DFT results

- dhcp lanthanum metal (space group P6_3/mmc), (0001) slab, 21.2 Å film: DFT-PBE specific surface energy 0.7 J/m2
- Cu2NiSn (space group Pmn2_1), (100) slab, 8.5 Å film: DFT-PBE (remark: doubtful: it includes the strain energy of another functional's geometry) specific surface energy 1.1 J/m2
- TiAl2N3 (space group Pmmn), (010) surface, 8.2 Å film: PBE+rVV10L (remark: doubtful: it includes the strain energy of another functional's geometry) specific surface energy 1.6 J/m2
- Zn5Se4Te (space group R3m), (11-20) surface, 8.0 Å film: DFT-PBEsol (remark: doubtful: it includes the strain energy of another functional's geometry) specific surface energy 0.4 J/m2
- Mg5ZnO6 (space group C2/m), (100) slab, 6.3 Å film: LDA+U (remark: doubtful: it includes the strain energy of another functional's geometry) specific surface energy 1.2 J/m2
- Sr2HfZrO6 (space group P2_1/c), (001) slab, 8.8 Å film: DFT-PBE specific surface energy 1.2 J/m2
- fcc elemental lithium, (110) slab, 10.7 Å film: MACE-MPA-0 (machine-learned potential) specific surface energy 0.5 J/m2
- B2 ruthenium monoaluminide (space group Pm-3m), (110) slab, 10.6 Å film: MACE-MPA-0 (machine-learned potential) specific surface energy 2.3 J/m2